First-principles data

| crystal | symmetry | system | theory | remark | result |
|---|---|---|---|---|---|
| orthorhombic RbCdCl3 | Pnma | Rb-on-Cd antisite defect, optimal growth conditions for forming the defect | r2SCAN+rVV10 with HSE06 band edges | further charges may be stable | formation energy (charge +2, Fermi level at VBM) 1.97 eV; formation energy (charge +1, Fermi level at VBM) 2.32 eV; formation energy (charge 0, Fermi level at VBM) 1.76 eV; formation energy (charge -1, Fermi level at VBM) 3.54 eV |
| orthorhombic MgTa2O6 | Pbcn | Cl incorporated on the O sublattice, Wyckoff 8d, x = 0.08, y = 0.12, z = 0.59, optimal growth conditions for forming this defect | r2SCAN with HSE06 band edges | further charges may be stable | formation energy (charge +1, Fermi level at VBM) -2.11 eV; formation energy (charge 0, Fermi level at VBM) 2.12 eV; formation energy (charge -1, Fermi level at VBM) 7.07 eV |